{"formula": "magnesium orthostannate (Mg2SnO4)", "sg": "Pbam", "xc": "rigid-ion Morse (force field)", "atomic volume [Å^3/atom]": 11.2}